Task: estimate the Meep, on r2SCAN with the gap of HSE06 result for CaDyTiTaO₄N₂ (#7).
Answer: wire-grid PER at 193 nm 46.9 dB and TM transmittance of the wire-grid polarizer at 193 nm 27 %

Task: estimate the Meep, on r2SCAN with the gap of HSE06 result for In₄GaN₅ (#82) (gap: HSE06, wavelength: 193, period: 100, width: 30, height: 150).
Answer: wire-grid PER at 193 nm 36.3 dB and TM transmittance of the wire-grid polarizer at 193 nm 25 %